1. thermal ALD of Mo on Mo(321) from Mo(N(CH3)2)4, then O2, then H2, doses: 10 Pa for 2 s then 100 Pa for 10 s then 100 Pa for 10 s, with 5 s purges: a mean-field microkinetic model on optB88-vdW//rev-vdW-DF2 (worse than guessing on published processes) (remark: this model missed its lab check; every site acts as a step edge in the model; the model has no sink for the precursor's carbon, so any that stays limits growth; saturation is unsure, as dense layers rebuild the surface; self-limited growth) net Mo growth per cycle (400 °C) 1.6 atoms/nm²
2. c-In2O3, oxygen-site sulfur, charge 0, atom: O with 4 In at 2.15 to 2.23 Å, 2.9 Å from the defect: r2SCAN meta-GGA Bader charge of O (ground state) -1.28 e, change in the Bader charge of O (from the perfect crystal) 0.01 e
3. Mg_Ga + O_N complex at the (10-10)-plane 180° domain wall in wurtzite GaN, IDB* zigzag boundary, defect charge q = 0, at (0.333, 0.667, 0) and (-0.333, 0.333, 0) in units of the non-polar parent's lattice vectors, sheet density of one defect per 99 Å², wall translated with a flat profile: PBEsol on r2SCAN+rVV10 geometries (remark: not checked against measurements) highest overall climb for the wall to pass the defect (easier direction) 3.590 eV, highest overall climb for the wall to pass the defect (harder direction) 3.603 eV, barrier for the same area of wall without the defect 3.305 eV
4. N in an interstitial site at the (011) twin boundary of MnP-structured NiSi, 1 solute atom per 0.66 nm²: RPBE (remark: not checked against measurements) Rice-Wang change in the work of separation per solute atom (negative if embrittling) (solute at its most stable site on either fracture surface) -1.70 eV
5. hydroxylated (-111) surface of monoclinic HfO2 with 2.3 terminal and 2.3 bridging OH groups per nm², Zr atom (in C6H18N3Zr; bonded to 3 N, and to 2 O of the surface) of the adsorbed product of the step O-H* + Zr(NMe2)4 → O-Zr(NMe2)3* + HNMe2, surface concentration Γ = 0.76 nm⁻²: HSE06 ΔSCF on r2SCAN+rVV10 geometries (remark: its lab check passed, but had no case like this; its calibration, in a metal, may not carry over; the product may have lower forms; less sure for a transition metal in a compound) core-level Zr 3d5/2 binding energy (from the vacuum level of the adsorbate-free surface, calibrated to one measured line) 185.76 eV
6. amorphous Al2O3 surface bearing 7.2 OH groups per nm², dicarbonyl(methylcyclopentadienyl)(nitrosyl)molybdenum adsorbed on a full inhibitor layer of acetic acid (bound by AcOH + OH* → C2H3O2* + H2O; 5.4 per nm²), less one molecule per cell,, 1.11 nm² of surface per supercell: rev-vdW-DF2//r2SCAN+rVV10 (remark: not checked against measurements; one patch of a glass that a learned potential made; the reference layer relaxed to a lower form; the slab has a lower form) molecular adsorption energy (negative if bound) -0.78 eV
7. amorphous InZnO_x (In/Zn = 1/3), H atom (neighbours Zn at 1.61 Å (which has 3 O), Zn at 1.76 Å (4 O); nearest O at 2.67 and 2.73 Å; H at 1.84 Å) at an O vacancy holding two H (charge +1; as two H on metals; the missing O was bonded to 2 In and 2 Zn; nearest metals Zn at 1.8 Å, Zn at 2.4 Å, In at 2.5 Å, In at 2.6 Å and Zn at 2.7 Å): HSE06 on r2SCAN geometries (remark: a learned potential made the glass; the structure isn't a minimum in HSE06; this form is never the stable one in HSE06) isotropic ¹H hyperfine coupling 174 MHz, principal ¹H hyperfine value (smallest in size) 171 MHz, principal ¹H hyperfine value (middle in size) 171 MHz, principal ¹H hyperfine value (largest in size) 179 MHz
8. the gas-phase dissociative electron attachment e⁻ + SbHBr → SbBr + H⁻: B2GP-PLYP-D3(BJ)//ωB97X-D3(BJ) (remark: not checked against measurements) thermochemical threshold energy at 0 K 1.90 eV
9. diamond cubic Si (Fd-3m), vacancy of Si next to interstitial F, charge -1, spin 1, about C3v symmetry, nucleus: Si with 4 Si at 2.36 to 2.37 Å, 3.91 Å from the atom with the most spin, mean of 6 alike: r2SCAN on HSE06 geometries (remark: the isotropic part lacks core polarization) isotropic ²⁹Si hyperfine coupling a -13.0 MHz, axial ²⁹Si hyperfine coupling b (A∥ = a + 2b) -1.58 MHz
10. gaseous GeCl3(py), name: trichloro(pyridine)germanium: ωB97M-V//ωB97X-D3(BJ) (remark: not checked against measurements) adiabatic electron affinity (the anion is in loosely held pieces) 3.63 eV
11. amorphous SiO2 surface bearing 4.1 OH groups per nm², reaction O-H* + Mo(PhEt)2 → O-Mo(PhEt)(PhEt·H)* (Mo(PhEt)2 = bis(ethylbenzene)molybdenum), A = 1.45 nm², P = 10 Pa: transition-state theory on optB88-vdW//r2SCAN+rVV10 (remark: r2SCAN+rVV10 missed its lab check on sticking probabilities; a lower path may exist; an approximate top, which may be no true saddle; one patch of a glass that a learned potential made; the slab has a lower form) Arrhenius activation energy of the reaction from the adsorbed state (250 °C) 0.93 eV, log10 of the rate constant of the reaction from the adsorbed state in s⁻¹ (250 °C) 3.8, log10 of the reverse rate constant in s⁻¹ (250 °C) 4.3, log10 of the forward rate per site in s⁻¹, ignoring the reverse reaction (250 °C) 2.1
12. first intermediate in the aqueous cleavage of the Si-N bond of Si(OH)3-NHSiH3 (a cluster model of silicon nitride) by HF2⁻ with NH4⁺, 3 further explicit waters, etchant at 1 mol/L, its parts already together, associative path; at this point: adduct: ωB97M-V/SMD//B3LYP-D4 Si-N Wiberg bond order (bond to the leaving group) 0.76, intrinsic atomic orbital charge on the central Si 1.85 e, intrinsic atomic orbital charge on the leaving N -1.19 e, Si-F Wiberg bond order (new bond) 0.43
13. Si2H6(ads) → 2 SiH3(ads) on Ru(0001) with 11.8 preadsorbed Si atoms per nm², slab area 1.02 × 10⁻¹⁴ cm² per cell: harmonic transition-state theory on RPBE//rev-vdW-DF2 (remark: the surface itself rearranges; the layer rearranges into a lower form than its reference; the layer has a lower arrangement that the search missed; a lower path, on which other bonds change too, may exist) log10 of the backward rate constant in s⁻¹ (300 °C, per site at unit coverages) -9.8
14. amorphous Ga-Zn oxide (Ga:Zn = 1:2), O atom (bonded to 2 Ga and 2 Zn; 3.89 Å from the defect) at interstitial H (charge +1; as a hydroxyl; nearest metals Ga at 2.4 Å, Zn at 2.4 Å, Zn at 2.4 Å, Zn at 2.7 Å and Zn at 2.9 Å): HSE06 on r2SCAN geometries (remark: such values missed their lab check; a learned potential made the glass; includes a lasting rearrangement of the glass) quadrupole coupling C_Q of ¹⁷O -0.57 MHz
15. Os_Mo in free-standing monolayer 2H-MoSe2: r2SCAN+rVV10 most stable charge with Fermi level in mid gap 0.00 e
16. Al_Ir in the first atomic plane of stepped Ir(211): BEEF-vdW on rescaled rev-vdW-DF2 geometries (remark: the same calculation in rev-vdW-DF2 missed its lab check on pure metals) substitution energy (Al taken from solid Al, Ir returned to solid Ir) -2.08 eV, segregation energy (from the like site 4.6 Å deep, negative if this site is favored) -0.76 eV
17. cyclo[CCCH2CHCHCCH2CH](ads) + O(ads) → cyclo[CCCH2CHCHCCHCH](ads) + OH(ads) on Rh(111): RPBE//rev-vdW-DF2 (remark: not checked against measurements) reaction energy (each species adsorbed separately) 0.11 eV
18. HBr adsorbed on single-layer WSe2 without a substrate, molecularly adsorbed at 0.66 per nm²: ωB97M-V//r2SCAN+rVV10 (remark: not checked against measurements) adsorption energy (negative if bound) -0.18 eV
19. amorphous Hf2Si2O5N2, reaction Si-N + HF → Si-F + H-N of one molecule with one Si-N bond, at one 1.69 Å bond picked for a low transition state, with the attacked Si bonded to 3 O and 1 N, and the leaving N to 1 Si and 3 Hf at angles of 95°, 97° and 138° to the bond: r2SCAN+rVV10 (remark: this method missed its lab check on reaction energies; a learned potential made the glass; other bonds change too; the search is unsure in glasses with a metal; the molecule falls apart with no barrier; the attacked bond doesn't fully break) reaction energy (from the free gas and the empty glass, negative if favourable) -1.10 eV
20. tetragonal Ga2MgSc2 (P4/mbm), crystal structure from r2SCAN: LAK + Boltzmann transport with a constant mean free path (remark: not checked against measurements) transverse orbital magnetoresistance Δρ/ρ (averaged over three axes, with field times mean free path at 100 T nm) 2.4 %, transverse orbital magnetoresistance Δρ/ρ (averaged over three axes, with field times mean free path at 1000 T nm) 46 %, longitudinal orbital magnetoresistance Δρ/ρ (averaged over three axes, with field times mean free path at 100 T nm) 1.4 %, longitudinal orbital magnetoresistance Δρ/ρ (averaged over three axes, with field times mean free path at 1000 T nm) 24 %
21. oxygen vacancy with 2 incorporated hydrogen atoms near the interface of monoclinic HfO2(001) on amorphous SiO2, at a depth of 0.5 Å in monoclinic HfO2 from interface 2: HISS (remark: one site in one model; a metastable level in HSE06; includes a wider rearrangement of the stack; the same calculation in HSE06 missed its lab check) transition level above valence band of monoclinic HfO2 (+1/0) 2.35 eV
22. hexagonal La2O3 (P-3m1), H on O's site, on the 1a site with 6 La + 6 O neighbours at a mean 2.94 Å: HSE06 hybrid DFT (remark: a lower state may be missing; a further charge may be stable; this method missed its lab check) highest stable charge 1 e
23. substitutional fluorine impurity (F_O) in an amorphous oxide of In and Ga in the atomic ratio 1:1, O site, d(O–Ga) = 1.98, 2.04 Å and d(O–In) = 2.16, 2.54 Å in the pristine structure: DD-PBE0 (remark: a learned potential made the glass; not checked against measurements; one site in one model) reaction energy of filling the O vacancy (negative if favourable) (from ½F2, charge 0 when empty and +1 when filled, Fermi level at the conduction band minimum) -4.61 eV, reaction energy of filling the O vacancy (negative if favourable) (from ½F2, charge +2 when empty and +1 when filled, Fermi level at the conduction band minimum) -5.53 eV
24. Ta(NH2)Br adsorbed on N-terminated ε-TaN(10-11): rev-vdW-DF2 shortest bond from adsorbate Ta to surface N 1.98 Å, shortest bond from adsorbate Ta to surface Ta 2.79 Å, shortest bond from adsorbate N to surface Ta 2.16 Å, Ta-Br bond length within the adsorbate 2.48 Å, Ta-N bond length within the adsorbate 2.16 Å, longest N-H bond length within the adsorbate 1.03 Å
25. β-Si3N4(0001) with 6.0 surface NH2 and 6.0 surface NH species per square nanometre, reaction N-BCl2* + NH3 → N-BCl(NH2)* + HCl (co-reactant's ligand exchange; following N-H* + BCl3 → N-BCl2* + HCl; the grafted B is bonded to one NH of the surface), slab model with a 1.50 nm² lateral cell: transition-state theory on ωB97M-V//r2SCAN+rVV10 with a CCSD(T) cluster correction (remark: r2SCAN+rVV10 missed its lab check on barriers; the products lie above the transition state) log10 of the rate of crossing the barrier in s⁻¹ (from the gas at 1 Torr, per free site, 200 °C) 4.6, log10 of the rate of crossing the barrier in s⁻¹ (from the gas at 1 Torr, per free site, 300 °C) 4.0, log10 of the rate of crossing the barrier in s⁻¹ (from the gas at 1 Torr, per free site, 400 °C) 3.6, log10 of the rate constant of crossing the barrier in s⁻¹ (from the adsorbed state, 100 °C) 7.3, log10 of the rate constant of crossing the barrier in s⁻¹ (from the adsorbed state, 200 °C) 8.5, log10 of the rate constant of crossing the barrier in s⁻¹ (from the adsorbed state, 300 °C) 9.3
26. Cu–Ga pair (neutral atoms, isolated), lowest-lying state found, central collision (b = 0), energy in the centre-of-mass frame: scalar-relativistic Hartree-Fock (remark: not checked against measurements) distance of closest approach (at 1000 eV) 0.554 Å, distance of closest approach (at 3000 eV) 0.3891 Å
27. intermediate of the gas-phase reaction MoOCl4 + Si(OSiH3)3 → MoCl4 + Si(O)(OSiH3)3, doublet, with both the old and the new bonds; second reactant: a molecular model of an E′ centre, which is a threefold Si with an unpaired electron; surface modeled: silica: PW6B95-D3(BJ)//ωB97X-D3(BJ) (remark: not checked against measurements) enthalpy at 298 K relative to the separated reactants -355.0 kJ/mol
28. gas-phase dissociative electron attachment e⁻ + RhCp(NCMe) → RhCp⁻ + MeCN, NCMe: acetonitrile: r2SCAN-D4//ωB97X-D3(BJ) (remark: not checked against measurements) thermochemical threshold energy at 0 K 0.60 eV
29. polar Pca2₁ Hf0.5Zr0.5O2 containing Dy on 12.5% of cation sites together with compensating O-site vacancies on 3.12% of O sites, stress-free, one Hf14Zr14Dy4O62 SQS, most favourable unconstrained ferroelectric reversal path identified in a cell of 32 f.u.: r2SCAN+rVV10 (remark: 4f levels left out) volume per cation site (at the transition state) 34.11 Å³, calculated band gap (at the transition state) 3.9 eV
30. InGaZnO4 with an amorphous structure, Zn atom (bonded to 4 O; 3.53 Å from the defect) at an O vacancy holding two H (charge 0; as two H on metals; the missing O was bonded to 2 In and 1 Ga; nearest metals In at 2.0 Å, Ga at 2.0 Å, In at 2.9 Å, Ga at 3.6 Å and Ga at 3.9 Å): LAK on r2SCAN geometries (remark: such values missed their lab check; a learned potential made the glass; includes a lasting rearrangement of the glass) quadrupole coupling C_Q of ⁶⁷Zn 21.0 MHz
31. amorphous AlOF model, reaction Al* + 3 F* + 2 HCOOH(g) → Al vacancy + AlF(HCOO)2(g) + 2 HF(g) at a top Al atom (originally bonded to 4 F and 2 O), with surface reconstruction, 1.39 nm² surface cell: HSE06-D3(BJ)//r2SCAN+rVV10 (remark: r2SCAN+rVV10 missed its lab check on which materials etch; one site of one small amorphous model) overall reaction energy per atom removed 5.06 eV
32. *HN(CH3)2 → *N(CH3)2 + *H over Cu(111): r2SCAN+rVV10//rev-vdW-DF2 (remark: not checked against measurements) reaction energy (each species adsorbed separately) 0.56 eV